DFT results

Crystal; Space group; Theory; Result
trigonal TaVGeC; P-3m1; the bands' velocities (r²SCAN, with PBEsol's spin-orbit correction); r2SCAN plasma frequency 4.36 eV
tetragonal LiSn4Se5; I4/m; the bands' velocities (r²SCAN, with PBEsol's spin-orbit correction); r2SCAN plasma frequency 3.32 eV
rhombohedral Hf2ZrC2; R-3m; the bands' velocities (r²SCAN, with PBEsol's spin-orbit correction); r2SCAN plasma frequency 3.54 eV
orthorhombic FeAl3Si2; Pbcn; DFT-r2SCAN; "r2SCAN plasma frequency 2.73 eV; ρ(300 K) for 8 nm × 8 nm wire from r2SCAN 53.8 uOhm cm; phonon-limited resistivity at 77 K from the Ziman formula (r2SCAN) 7.20 uOhm cm; Drude relaxation time at room temperature (r2SCAN) 8.8 fs; phonon-limited temperature coefficient of resistivity α (r2SCAN, 300 K) 0.403 % per K; r2SCAN electrical resistivity anisotropy ratio (max/min) 2.89"